Computed values

When KBiTiO4 in P2_1/c, monoclinic is calculated with r2SCAN+rVV10 (remark: or more), the electron effective mass in the heaviest direction is 50 m₀ and the mh* along the heaviest direction is 50 m₀.

We ran a calculation of effective masses (r2SCAN on HSE06's structure, without spin-orbit coupling) on Mg10Ni5Sc4O21 in C2/m, monoclinic (remark: or more) and found that its electron effective mass in the heaviest direction is 50 m₀ and its mh* along the heaviest direction is 50 m₀.

When ordered LiGa0.8Al2.2O2N2 in Pmc2_1, orthorhombic is calculated with a calculation of effective masses (r2SCAN on HSE06's structure, without spin-orbit coupling) (remark: or more), the electron effective mass in the heaviest direction is 50 m₀.